Computed values

Substitutional H on the C site (HC) in β-SiC (q = +1, off-site relaxation to a geometry resembling H_i + neighboring vacancy) was studied in DFT (r2SCAN), where its H off-site displacement Δr equals 1.02 Å.
Substitutional H on the P site (HP) in ZB InP (uncharged defect, hydrogen relaxed away from the ideal site, effectively an interstitial with an adjacent vacancy) was studied in DFT (r2SCAN), where its H off-site displacement Δr equals 1.36 Å.
Within DFT (r2SCAN), substitutional H on the O site (HO) in wurtzite BeO (P6$_3$mc) (q = -1, off-site relaxation to a geometry resembling H_i + neighboring vacancy) is found to have a H off-site displacement Δr of 1.70 Å.
Within DFT (r2SCAN), substitutional H on the As site (HAs) in cubic GaAs (q = -2, off-site relaxation to a geometry resembling H_i + neighboring vacancy) is found to have a H off-site displacement Δr of 1.16 Å.
Substitutional H on the N site (HN) in 2H-AlN (net charge +2 e) was studied in DFT (r2SCAN), where its H off-site displacement Δr equals 0.20 Å.